{"formula": "solid CH3GeNO (SMILES O=C=[N][GeH3])", "case": "molecular crystal, space group Pnma, 4 formula units per primitive cell", "xc": "rev-vdW-DF2", "remark": "this method missed its lab check on differences between like compounds", "change in zero-point energy on sublimation [kJ/mol]": -4.0}
{"formula": "the sublimation W2Br8S2(s) → W2Br8S2(g)", "case": "molecular crystal, space group P21/c, 2 formula units per primitive cell", "xc": "rev-vdW-DF2", "remark": "this method missed its lab check on differences between like compounds", "change in zero-point energy on sublimation [kJ/mol]": -2.0}